Simulation summary

Formula	System	Method	Remark	Result
melt-quenched amorphous InGaZnO4 (quench rate 270 K/ps)	Ga atom (bonded to 4 O at 1.80 to 1.95 Å), pristine, quenched model 4	HSE06 on r²SCAN geometries	such values missed their lab check; a learned potential made the glass	⁷¹Ga C_Q 27.4 MHz
amorphous oxide of In and Ga in the atomic ratio 3:1	Ga atom (bonded to 4 O; 2.80 Å from the defect) at interstitial H (charge -1; as a hydroxyl; nearest metals Ga at 2.4 Å, Ga at 2.5 Å, In at 2.7 Å, Ga at 2.8 Å and In at 3.0 Å)	LAK on r²SCAN geometries	such values missed their lab check; a learned potential made the glass; it may ionize in a larger cell; metals trap two of the electrons, and in HSE06 such forms are almost never as stable as charge +1; includes a lasting rearrangement of the glass	⁷¹Ga C_Q 19.9 MHz
amorphous mixed oxide of indium, gallium and zinc in the atomic proportions 1:3:2	Ga atom (bonded to 4 O; 3.37 Å from the defect) at interstitial H (charge -1; as a hydroxyl; nearest metals Ga at 2.4 Å, Zn at 2.7 Å, Ga at 2.9 Å, In at 3.1 Å and In at 3.2 Å)	LAK on r²SCAN geometries	such values missed their lab check; a learned potential made the glass; metals trap two of the electrons, and in HSE06 such forms are almost never as stable as charge +1; includes a lasting rearrangement of the glass	⁷¹Ga C_Q 12.1 MHz
amorphous oxide of In and Ga in the atomic ratio 1:1	Ga atom (bonded to 4 O; 3.79 Å from the defect) at an O vacancy holding two H (charge +2; as one H on metal and a hydroxyl; the missing O was bonded to 1 In and 2 Ga; nearest metals Ga at 1.8 Å, Ga at 1.9 Å, In at 2.4 Å, Ga at 3.4 Å and In at 3.8 Å)	DFT-r2SCAN	such values missed their lab check; a learned potential made the glass	⁷¹Ga C_Q 7.6 MHz; EFG asymmetry parameter η 0.66
amorphous Ga2O3	Ga atom (bonded to 4 O; 2.71 Å from the defect) at interstitial H (charge +1; as a hydroxyl; nearest metals Ga at 2.4 Å, Ga at 2.5 Å, Ga at 2.6 Å, Ga at 2.7 Å and Ga at 3.2 Å)	DFT-r2SCAN	such values missed their lab check; a learned potential made the glass; the sign means little, as η is near 1	⁷¹Ga C_Q -10.8 MHz; EFG asymmetry parameter η 0.94
amorphous mixed oxide of indium, gallium and zinc in the atomic proportions 2:1:1	Ga atom (bonded to 4 O at 1.79 to 1.92 Å), pristine, quenched model 2	HSE06 on r²SCAN geometries	such values missed their lab check; a learned potential made the glass	⁷¹Ga C_Q 20.3 MHz
amorphous oxide of Ga and Zn in the atomic ratio 5:1	Ga atom (with a share of the trapped electrons; neighbours O at 1.97, 1.98, 1.99 and 2.05 Å; nearest metal Ga at 2.64 Å; 1.64 Å from the defect) at an O vacancy (charge 0; the missing O was bonded to 3 Ga; nearest metals Ga at 1.6 Å, Ga at 1.6 Å, Ga at 2.3 Å, Ga at 3.3 Å and Ga at 3.7 Å)	LAK on r²SCAN geometries	such values missed their lab check; a learned potential made the glass	⁷¹Ga C_Q 19.5 MHz; EFG asymmetry parameter η 0.67
amorphous mixed oxide of indium, gallium and zinc in the atomic proportions 1:2:1	Ga atom (bonded to 4 O; 3.91 Å from the defect) at an O vacancy holding one H (charge -1; as H on metal; the missing O was bonded to 1 In and 2 Ga; nearest metals In at 1.6 Å, Ga at 1.7 Å, Ga at 2.0 Å, Zn at 3.4 Å and In at 3.8 Å)	LAK on r²SCAN geometries	such values missed their lab check; a learned potential made the glass; metals trap two of the electrons, and in HSE06 such forms are almost never as stable as charge +1	⁷¹Ga C_Q 16.5 MHz
amorphous mixed oxide of indium, gallium and zinc in the atomic proportions 2:2:1	Ga atom (bonded to 4 O at 1.84 to 1.89 Å), pristine, quenched model 6	HSE06 on r²SCAN geometries	such values missed their lab check; a learned potential made the glass	⁷¹Ga C_Q 16.9 MHz
amorphous mixed oxide of indium, gallium and zinc in the atomic proportions 3:1:2	Ga atom (bonded to 5 O; 2.38 Å from the defect) at an O vacancy (charge 0; the missing O was bonded to 2 In and 1 Ga; nearest metals In at 1.7 Å, In at 2.3 Å, Ga at 2.4 Å, Ga at 3.1 Å and Zn at 3.5 Å)	DFT-r2SCAN	such values missed their lab check; a learned potential made the glass; it may ionize in a larger cell	⁷¹Ga C_Q 20.2 MHz; EFG asymmetry parameter η 0.77
amorphous mixed oxide of indium, gallium and zinc in the atomic proportions 2:3:1	Ga atom (bonded to 4 O; 3.76 Å from the defect) at interstitial H (charge -1; as a hydroxyl; nearest metals Ga at 2.5 Å, In at 2.5 Å, Ga at 2.6 Å, Ga at 3.0 Å and Ga at 3.0 Å)	LAK on r²SCAN geometries	such values missed their lab check; a learned potential made the glass; it may ionize in a larger cell; metals trap two of the electrons, and in HSE06 such forms are almost never as stable as charge +1	⁷¹Ga C_Q 11.2 MHz
amorphous oxide of In and Ga in the atomic ratio 1:5	Ga atom (bonded to 4 O at 1.82 to 1.88 Å), pristine, quenched model 2	DFT-r2SCAN	such values missed their lab check; a learned potential made the glass	⁷¹Ga C_Q -13.4 MHz; EFG asymmetry parameter η 0.50
amorphous mixed oxide of indium, gallium and zinc in the atomic proportions 1:3:6	Ga atom (bonded to 4 O at 1.84 to 1.88 Å), pristine, quenched model 3	r²SCAN with semicore states	such values missed their lab check; a learned potential made the glass	⁷¹Ga C_Q 12.5 MHz
amorphous mixed oxide of indium, gallium and zinc in the atomic proportions 2:1:2	Ga atom (bonded to 5 O; to 4 O without the defect; 2.40 Å from the defect) at interstitial H (charge -1; as a hydroxyl; nearest metals Ga at 2.4 Å, Zn at 2.4 Å, Zn at 2.6 Å, Zn at 2.7 Å and Zn at 2.9 Å)	HSE06 on r²SCAN geometries	such values missed their lab check; a learned potential made the glass; metals trap two of the electrons, and in HSE06 such forms are almost never as stable as charge +1; includes a lasting rearrangement of the glass	⁷¹Ga C_Q 10.9 MHz